Computed values

| formula | space group | expt. | method | E_f [eV/atom] |
|---|---|---|---|---|
| Co21Os2B6 | Fm-3m | - | r2SCAN | -0.1 |
| LiSmSe2 | I41/amd | - | PBE | -1.7 |
| NaCuMn3Se4 | Pmn21 | - | r2SCAN | -0.9 |
| Kurrol's salt (NaPO3) | P21/c | NaPO3 (phase not stated): formation enthalpy -1207 kJ/mol, or -2.502 eV/atom (298.15 K) | r2SCAN | -2.4 |